Computed values

Compound; Space group; System; Functional; Magnetic moment [Bohr magnetons per atom]
PdNi; P-3m1, No. 164; (10-10)-oriented surface, film 6.9 angstroms in thickness; LDA; 0.52
MnFe2Ni9; P-3m1; (0001) surface, 18.2 Å film; PBEsol; 1.21
NaMnH4; Cmmm, No. 65; (010)-oriented surface, film 10.2 angstroms in thickness; PBEsol; 0.47
rock salt CrTe; -; (001)-oriented surface, film 17.2 angstroms in thickness; r2SCAN+rVV10; 2.00
CrB; Cmcm, No. 63; (001)-oriented surface, film 7.2 angstroms in thickness; rev-vdW-DF2; 0.26
W2MoCrN4; Cm, No. 8; (010)-oriented surface, film 5.7 angstroms in thickness; PBEsol; 0.03
rhombohedral V2O3; -; -; PBE; 0.45
C1b MnPtSb; -; (110)-oriented surface, film 11.0 angstroms in thickness; LDA; 1.34
CeLaTe6; Amm2, No. 38; 2D form, 2-layer; PBE+D3(BJ); 0.06
L12 Fe3Pt; Pm-3m; (111) surface, 6.4 Å film; PBEsol; 2.18
NiV2O6; C2/m; sheet, 1 layer; LDA; 0.22
FePtPd2Ni2; C2; (100) surface, 8.7 Å film; PBE; 0.91